First-principles data

r2SCAN on r2SCAN+rVV10 geometries run on α-cristobalite SiO₂(101) with 4.9 Q³ silanols/nm², Hf atom (in C8H21HfO4; bonded to 4 O, and to 2 O of the surface) of reacted Hf(OEt)4 (turned into C8H21HfO4 (with H from the slab, on O)), at a coverage of 0.61/nm² (remark: other products may be lower) finished: Hf Bader charge (ground state) = 2.64 e, Bader charge on core-ionised Hf, counting the hole's positive charge = 2.80 e, adsorbate's uptake of Bader electrons in response to core ionisation (overstates the charge transfer) = 0.21
r2SCAN+rVV10 run on Pbcn-phase Hf₀.₅Zr₀.₅O₂, fully relaxed, single Hf₁₆Zr₁₆O₆₄ SQS finished: shortest edge length of the pseudo-cubic unit cell = 4.951 Å, intermediate pseudocubic lattice constant = 5.205 Å, longest pseudocubic lattice parameter = 5.693 Å
r2SCAN+rVV10 run on hydrogen-passivated silicon (110) surface outside the reaction site, reaction GeH3* → GeH* + H2(g) (elimination from an adsorbed fragment; the group's H leaves with one of its own H atoms) at two bonded surface atoms (Si-GeH3 and Si-H), lateral cell area of 1.25 nm² (remark: the saddle covers only part of the step; the surface rearranged as it relaxed) finished: ΔZPE‡ = -0.11 eV
PBE0-D3(BJ)//ωB97X-D3(BJ) run on gas-phase dissociation SnMeCl3 → SnMeCl2 + Cl (remark: not checked against measurements) finished: dissociation energy at 0 K = 3.72 eV
DFT-r2SCAN run on amorphous In-Ga-Zn-O (In:Ga:Zn = 1:1:2), Zn atom (bonded to 4 O; 2.72 Å from the defect) at interstitial H (charge -1; as H on metal; nearest metals Ga at 1.6 Å, Zn at 2.1 Å, Ga at 2.6 Å, Zn at 2.7 Å and Ga at 3.1 Å) (remark: such values missed their lab check; a learned potential made the glass; usually not the lowest form at this charge) finished: ⁶⁷Zn NQCC (C_Q) = 23.6 MHz, quadrupolar asymmetry parameter ηQ = 0.28
RPBE//rev-vdW-DF2 run on CH₂CCO(ads) on Rh(111) (remark: the same calculation in rev-vdW-DF2 missed its lab check) finished: E_ads (negative if bound) = -2.06 eV, E_form (ref. CH₄(g), H₂O(g), H₂(g)) = 4.65 eV
PBEsol on HSE06 geometries run on InGaZnO₄ (P2/m, monoclinic), Cr_Ga, Ga and Zn ordered in rows, charge +1, spin 1, about Cs symmetry, nucleus: In with 6 O at 2.14 to 2.23 Å, 3.61 Å from the atom with the most spin, mean of 2 alike (remark: the isotropic part lacks core polarization) finished: ¹¹⁵In isotropic hyperfine constant = 38.8 MHz, anisotropic ¹¹⁵In hyperfine interaction constant b (A∥ = a + 2b) = 1.60 MHz
DFT-HSE06 run on monoclinic HfO2 (P21/c), vacancy on O's site, threefold O site, charge +2 (remark: a lower structure may have been missed; this charge state may not be the stable one) finished: shortest vacancy–O distance = 2.15 Å, radial distance r from the vacancy site to each of the 3 nearest Hf atoms = 2.28 Å, d(vacancy–O) for the 2nd nearest O = 2.36 Å, distance from the vacancy to the 3rd nearest O atom = 2.47 Å
LAK on r2SCAN geometries run on SiGe (F-43m) with B on 1.56% of the Ge sites (3.7×10²⁰ cm⁻³), ordered alloy, periodic array of neutral dopants, at the undoped r2SCAN lattice, no spin-orbit coupling (remark: not checked against measurements) finished: band velocity at the Fermi surface normalized to the undoped band's (corrected for the dopant array's band folding) = 0.99, spectral weight of the unfolded band at the Fermi surface = 99 %, B band character at EF = 0.9 %, site-projected band weight at the Fermi surface (replaced atom, before doping) = 0.9 %
CCSD(T)//ωB97X-D3(BJ) run on free-electron attachment to gas-phase Rh(C₂H₄) producing the atomic rhodium anion and neutral C₂H₄ (remark: not checked against measurements; an atom's spin-orbit lowering may be too small) finished: reaction threshold energy from thermochemistry at 0 K = 0.65 eV
DFT-r2SCAN run on fluorite AuAl2(110) with 7.8 O atoms per nm², deposited at random and annealed, mean over 2 configurations, 153 Å² surface unit cell (remark: the bare face reconstructs in this cell) finished: average Al–O bond length between deposited atoms and the substrate = 1.77 Å
DFT-r2SCAN run on MgO (Fm-3m), Ga migration by the interstitial mechanism, path: the lowest for long-range travel, charge +1 (remark: a rival form or path lies close; not checked against measurements) finished: energy barrier to migration with the cell volume changed hydrostatically by -1.5% = 1.400 eV, energy barrier to migration with the cell volume changed hydrostatically by +1.5% = 1.309 eV, migration energy at -2% biaxial strain in the (001) plane for the most favorable orientation = 1.227 eV, migration energy at +2% biaxial strain in the (001) plane for the most favorable orientation = 0.980 eV, diffusion barrier for the most favourable orientation under uniaxial [110] loading, strain -1% = 1.379 eV, diffusion barrier for the most favourable orientation under uniaxial [110] loading, strain +1% = 1.251 eV
HSE06 + transition-state theory with r2SCAN prefactors run on amorphous Ga₂O₃ with an O vacancy, 180-atom supercell, sample 8 (remark: a learned potential made the glass; not checked against measurements) finished: defect diffusivity at 100 °C in charge state +2, as log10(D in cm²/s) = -20.0, defect diffusivity at 200 °C in charge state +2, as log10(D in cm²/s) = -16.2, defect diffusivity at 300 °C in charge state +2, as log10(D in cm²/s) = -13.8, defect diffusivity at 400 °C in charge state +2, as log10(D in cm²/s) = -12.1
DFT-r2SCAN run on α-Al₂O₃ (R3̄c, rhombohedral), Tiᵢ (remark: this charge state isn't settled) finished: net atomic charge of Ti from Bader analysis, defect charge state +2 = 1.38 e, net atomic charge of Ti from Bader analysis, defect charge state +1 = 0.81 e
RPBE//rev-vdW-DF2 run on conversion of adsorbed CH₃C(C)C(CH₃)CHO and adsorbed oxygen into adsorbed CH₃C(C)C(CH₃)CO and adsorbed OH on Ru(101̄5) finished: activation energy relative to the separately adsorbed reactants = 2.11 eV
transition-state theory on optB88-vdW//r2SCAN+rVV10 (no better than guessing on published processes) run on bare ruthenium (0001) substrate compared with AlN(0001) whose uppermost Al sites are 75% NH₂-capped and 25% NH₃-capped, initial uptake of tricarbonyl(trimethylenemethane)ruthenium after the inhibitor bis(dimethylamino)dimethylsilane (100 Pa; a full layer wherever it stays), gas-phase precursor at a pressure of 10 Pa (remark: r2SCAN+rVV10 missed its lab check on sticking probabilities; first steps on ideal surfaces, not a film's selectivity; this approach missed its lab check on selectivity; uptake on AlN may be too low; uptake on Ru(0001) may be too high) finished: log10 of the ratio of the uptake rate on Ru(0001) to that on AlN at 150 °C = 5.0, log10 of the ratio of the uptake rate on Ru(0001) to that on AlN at 250 °C = 3.7, log10 of the ratio of the uptake rate on Ru(0001) to that on AlN at 350 °C = 2.9
HSE06 on r2SCAN geometries run on amorphous In-Ga oxide (In:Ga = 1:2), O atom (neighbours Ga at 1.89 Å (which has 4 O), Ga at 1.95 Å (3 O), In at 2.16 Å (5 O), In at 2.28 Å (7 O); 3.01 Å from the defect) at an O vacancy holding one H (charge 0; as H on metal; the missing O was bonded to 2 Ga; nearest metals Ga at 1.6 Å, Ga at 1.9 Å, Ga at 2.6 Å, In at 3.2 Å and Ga at 3.5 Å) (remark: a learned potential made the glass; it may ionize in a larger cell; this form is never the stable one in HSE06) finished: s contribution to the local spin moment in the PAW sphere = 0.008 electrons, l = 1 projected spin population in the atom's PAW augmentation sphere = 0.030 electrons
RPBE//r2SCAN+rVV10 run on bare Cu(111) surface, reaction HfCp(OMe)3 → Hf(C5H5)(OMe)2* + OMe* (HfCp(OMe)3 = (cyclopentadienyl)trimethoxohafnium), slab cell with a surface area of 0.88 nm² (remark: not checked against measurements) finished: ΔE, separated reactants → adsorbed products, annealed surface = 1.66 eV
DFT (LDA) run on rutile modification of TiO₂, (001)-oriented film under -2% biaxial strain, space group P42/mnm, axes of the ideal rutile cell with a ≤ b, single domain, 0 K, constant strain (remark: the same calculation in r2SCAN+rVV10 missed its lab check; undoped rutile TiO2 comes out much too soft) finished: out-of-plane differential permittivity averaged over fields from −1 to +1 MV/cm = 204, induced out-of-plane polarisation at a field of 1 MV/cm = 17.95 μC cm⁻², dielectric energy storage density under a field of 1 MV/cm perpendicular to the film = 8.61 J/cm³
DFT-r2SCAN run on rhombohedral YOF (R3̄m, rhombohedral), Wᵢ (remark: the spin is unsure; a lower state may be missing; this charge state isn't settled) finished: μ_W in the PAW sphere at defect charge state q = +4 = 1.43 Bohr magnetons, μ_W in the PAW sphere at defect charge state q = +3 = 0.75 Bohr magnetons, μ_W in the PAW sphere at defect charge state q = +1 = 0.81 Bohr magnetons
r2SCAN+rVV10//PBE0-D3(BJ) run on the gas-phase reaction NH2CH2CH2NH2 → CH2CHNH2 + NH3 (remark: not checked against measurements) finished: ΔH_rxn at 298 K = 28.4 kJ mol⁻¹
r2SCAN+rVV10 run on ferroelectric o-phase (Pca21) HfO₂ (001) layer between two grounded V-terminated VN (111) contacts, single-domain film with 8 cation layers, abrupt contacts to rock-salt VN strained to the film's lattice, zero of polarization at cubic fluorite, first layer at the contact that the polarization points away from (remark: not checked against measurements) finished: N(EF) in cation plane 1 = 0.095 per eV per cation, N(EF) in cation plane 2 = 0.0040 per eV per cation, N(EF) in cation plane 3 = 0.00038 per eV per cation, N(EF) in cation plane 4 = 3.4e-05 per eV per cation, N(EF) in cation plane 5 = 5.7e-05 per eV per cation, N(EF) in cation plane 6 = 0.00066 per eV per cation
r2SCAN+rVV10//rev-vdW-DF2 run on reaction SiN(CH3)2* → N(CH3)2* + Si* on Si-terminated PtSi(011) (axes b < a < c) (remark: not checked against measurements) finished: ΔrE for separately adsorbed species = -0.21 eV
DFT (LDA) run on vacancy-compensated Ga-doped Pca2₁ ZrO₂, Ga on 6.25% of cation sites and vacancies on 1.56% of O sites, σ = 0, Zr₃₀Ga₂O₆₃ SQS (one configuration), monodomain, direction 1 = longest axis, direction 3 = +P defined from the fluorite structure (remark: not checked against measurements) finished: piezoelectric tensor element e33 = -1.40 C m⁻², piezoelectric tensor element e31 = -0.41 C m⁻², piezoelectric tensor element e32 = -1.72 C m⁻², piezoelectric tensor element e15 = -0.09 C m⁻², piezoelectric tensor element e24 = 1.10 C m⁻²